Simulation summary

InGaAl3Sb5 in Imm2 | PET-MAD-S 1.6 (machine-learned potential) | elastic Debye temperature 243.3 K
RhNiAg4 in Pmmm, #47 | DFT-PBEsol | density 10.90 g/cm³ | mean distance to the nearest neighbour 2.711 Å | lattice constant a 2.736 Å | lattice constant b 3.928 Å | lattice constant c 8.406 Å | mean distance from the Ni site to its 12 nearest neighbours 2.745 Å
Ta2NbRu6Pt3 in C2/m, #12, under 8 GPa pressure | HSEsol | density of states within about 0.4 eV of the Fermi level 0.451 states/eV per atom
Rh2ZnIn in P4/mmm, #123 | DFT (LDA) | volume 14.3 Å³ per atom
barium nickelate in P6_3mc, #186, +2% biaxial strain parallel to (0001) | DFT-r2SCAN (remark: doubtful) | energy relative to the unstrained cell 7.069 meV/atom | mean in-plane stress, positive in tension 4.105 GPa
Ga5Sb3N6As2 in P3m1, #156 | DFT-r2SCAN (remark: doubtful: this method may have relaxed the cell to another structure than the given one; without LO-TO splitting) | highest zone-center phonon frequency 681 cm⁻¹
Mn2Fe2HfZrSi4 in C222, +3.6% shear strain between [010] and [001] | DFT-PBEsol | density of states within about 0.2 eV of the Fermi level 0.607 states/eV per atom | spin polarisation near the Fermi level -32.03 % | largest spin moment on one atom 1.912 μB | energy relative to the unstrained cell 5.328 meV/atom | shear stress 3.552 GPa
PtVTe3S in P3m1 | rVV10 | elastic constant C13 29.91 GPa | elastic constant C33 45.63 GPa | elastic constant C44 15.97 GPa | largest spin moment on one atom 1.677 μB | Poisson's ratio (Hill average) 0.323